First-principles data

[rev-vdW-DF2] SOCl₂ adsorbate on a distorted, bare cubic TaN(100) slab, coverage 0.65 per nm², reacted: split into SO (on Ta) and 2 × Cl (on Ta), 2 S-Cl bonds opened (remark: distant slab atoms move, so it may depend on the cell's size; the thin slab distorts; the surface is metastable, as it has a lower form): shortest bond from adsorbate O to surface Ta = 1.97 Å
[RPBE] adsorbed methanol on the bare (110) surface of tantalum, associative (non-dissociative) adsorption at 0.81 nm⁻² (remark: at best metastable, as a reacted form is lower in r2SCAN+rVV10): shortest bond from adsorbate O to surface Ta = 2.49 Å